DFT results

Q: What does RPBE//rev-vdW-DF2 give for CH3O adlayer on the N/Ti-terminated TiN(100) surface (1.07 nm² cell) (remark: not checked against measurements)?
A: The mean formation energy per adsorbate (0.9 per nm², against CH4(g), H2O(g) and H2(g)) is 0.54 eV, the mean formation energy per adsorbate (1.9 per nm², against CH4(g), H2O(g) and H2(g)) is 0.53 eV, the mean formation energy per adsorbate (3.7 per nm², against CH4(g), H2O(g) and H2(g)) is 0.54 eV, the mean formation energy per adsorbate (5.6 per nm², against CH4(g), H2O(g) and H2(g)) is 0.60 eV, the mean formation energy per adsorbate (6.5 per nm², against CH4(g), H2O(g) and H2(g)) is 0.63 eV and the mean formation energy per adsorbate (8.4 per nm², against CH4(g), H2O(g) and H2(g)) is 0.77 eV.

Task: estimate the transition-state theory on rev-vdW-DF2//r²SCAN+rVV10 result for the reaction C8H17S* + H* → OctSH at a full inhibitor layer of 1-octanethiol (bound by OctSH + OH* → C8H17S* + H2O; 4.5 per nm²) on a-Al2O3 slab with 7.2 surface OH per nm² (1.11 nm² cell) (remark: r2SCAN+rVV10 missed its lab check on layers' densities and losses; one patch of a glass that a learned potential made; the slab has a lower form).
Answer: Arrhenius activation energy of desorption of the gaseous product (250 °C) 1.03 eV and log10 of the rate constant of desorption of the gaseous product in s⁻¹ (250 °C) 10.6

Task: estimate the scalar-relativistic r²SCAN result for a single gas-phase pair of neutral K and Zn atoms (lowest electronic state found, relative to the separate atoms) (remark: not checked against measurements).
Answer: interaction energy (0.5 Å apart) 1087.9 eV, interaction energy (0.6 Å apart) 578.5 eV, interaction energy (0.7 Å apart) 327.3 eV, interaction energy (0.8 Å apart) 199.5 eV, interaction energy (0.9 Å apart) 128.5 eV and interaction energy (1 Å apart) 85.15 eV

Q: What does r²SCAN-D4/SMD//B3LYP-D4 with 12 explicit outer waters give for the anation of aqueous [Co(H2O)6]²⁺ by Br⁻ yielding [CoBr(H2O)5]⁺ + H2O (remark: the same calculation in ωB97M-V/SMD missed its lab check; the method's mean absolute error on like measurements is 1.9 log units)?
A: The log10 of the binding constant at 25 °C is 1.0.

Q: What does rev-vdW-DF2 give for one Au atom on free-standing monolayer 1H-TaS2 with one S vacancy in the upper face (where it lands from above)?
A: The Bader charge of Au is -0.40 e, the Hirshfeld moment of Au is 0.00 μB, the net spin moment is 0 μB and the shortest Au-Ta distance is 2.76 Å.

Task: estimate the rev-vdW-DF2 result for the dissociation step *CC(O)CHC(CF3)O → *CHC(CF3)O + *CCO on the (0001) facet of Ru (remark: this method missed its lab check).
Answer: activation barrier from the adsorbed reactant 0.53 eV

Q: What does PBEsol give for the band of the symmetric stretch of H bonded to two Ga (mixed with the antisymmetric stretch of H bonded to two Ga; one mode per cell) at the reacting site after the step H2(g) → H* + H* (at an adatom and the nearest rest atom (bare Ga and bare Ga)) on clean GaN(0001)-2×2 with Ga adatoms (1.0 nm² cell) (remark: not checked against measurements; the product may have lower forms)?
A: The infrared intensity (per cell, field normal to the surface) is 0.9 km/mol.

Task: estimate the r²SCAN + T-matrix and Boltzmann transport result for the Zn_{C} defect in 4H-carborundum (4H polytype, hexagonal (h) C site, charge +1, 3 unpaired electrons, no free-carrier scattering, 1e20 defects/cm³, 300 K, relaxation-time approximation) (remark: this method missed its lab check on dopants that give free carriers; the defect's scattering is probably a little low; leaves out scattering by the defect's spin or reorientation).
Answer: phonon frequency (below which 50% of the heat is carried) 2.6 THz and phonon mean free path (below which 50% of the heat is carried) 1400 nm

Task: estimate the transition-state theory on rev-vdW-DF2//r²SCAN+rVV10 result for the reaction O-H* + Hf(OiPr)4 → O-Hf(OiPr)3* + iPrOH (Hf(OiPr)4 = tetraisopropoxohafnium) on amorphous SiO2 with 4.1 OH per nm² (1.45 nm² cell, gas at 10 Pa) (remark: not checked against measurements; one patch of a glass that a learned potential made; the slab has a lower form).
Answer: Arrhenius activation energy of desorption of the gaseous product (250 °C) 0.73 eV and log10 of the rate constant of desorption of the gaseous product in s⁻¹ (250 °C) 10.6

Task: estimate the rev-vdW-DF2 result for Se_Ge point defect in unsupported puckered 2D GeSe (remark: a carrier spreads over the cell; an unsure charge correction; such values missed their lab check).
Answer: transition level above valence band (-1/-2) 0.93 eV, transition level below conduction band (-1/-2) 0.26 eV and transition level relative to the vacuum level (-1/-2) -3.79 eV

Q: What does r²SCAN+rVV10//PBE0-D3(BJ) give for the gas-phase reaction AlBr2I → AlBrI + Br (remark: not checked against measurements)?
A: The reaction enthalpy at 298 K is 396.3 kJ/mol.

Task: estimate the B2GP-PLYP-D3(BJ)//ωB97X-D3(BJ) result for H⁻ formation from gaseous SiH3I by electron-induced ion-pair dissociation, leaving SiH2I⁺ (remark: not checked against measurements).
Answer: thermochemical threshold energy at 0 K 10.78 eV

Q: What does r²SCAN give for monoclinic (P21/c) Hf0.5Zr0.5O2 with Pb on 3.12% of the cation sites and compensating vacancies on 1.56% of the O sites (stress-free, one quasi-random Zr16Hf15PbO63 cell)?
A: The mean static permittivity (at fixed strain) is 19.5, the lowest principal static permittivity (at fixed strain) is 16.3, the middle principal static permittivity (at fixed strain) is 20.6 and the highest principal static permittivity (at fixed strain) is 21.6.

Q: What does rev-vdW-DF2 give for a single Sb_Al defect in the first atomic layer of Al3Sc(111) (Al/Sc termination)?
A: The height of Sb above the clean surface's top atoms is 0.26 Å, the displacement of Sb from the lattice site is 0.27 Å, the distance from Sb to the nearest Sc is 2.91 Å, the distance from Sb to the nearest Al is 3.01 Å, the Bader charge of Sb is -1.01 e and the largest displacement of a host atom is 0.12 Å.

Task: estimate the r²SCAN+rVV10 result for t-phase Hf0.5Zr0.5O2 (space group P42/nmc) with 6.25 cation% Si (clamped to the polar phase's (001) plane at -2% biaxial strain, in its own lowest orientation, one quasi-random Hf15Zr15Si2O64 cell) (remark: the tetragonal cell is distorted, and is tetragonal only on average).
Answer: effective coordination number of Si 4.0, mean bond length of Si 1.665 Å, effective coordination number of Hf 6.3, mean bond length of Hf 2.113 Å, effective coordination number of Zr 6.6 and mean bond length of Zr 2.141 Å

Q: What does r²SCAN+rVV10 on rev-vdW-DF2 geometries give for an ordered monolayer of the phosphonic acid C10H6F17O3P (R-PO(OH)2 → RPO3* + H2, R = 1H,1H,2H,2H-perfluorodecyl) on bare Cu(100) (remark: not checked against measurements; a small difference, which magnifies errors)?
A: The reaction energy per added molecule (on going from 2.25 to 2.63 per nm², negative if favourable) is -3.2 eV and the reaction energy per added molecule (on going from 2.63 to 3.16 per nm², negative if favourable) is -2.6 eV.